{"formula": "Zn2PtBa", "sg": "#166", "xc": "hybrid DFT (HSE06)", "elastic modulus C13 [GPa]": 22.73, "elastic modulus C33 [GPa]": 76.52, "elastic modulus C44 [GPa]": 8.97, "isotropic Poisson ratio (VRH)": 0.363, "polycrystalline longitudinal elastic wave velocity v_l [km/s]": 3.150, "polycrystalline transverse sound velocity [km/s]": 1.459}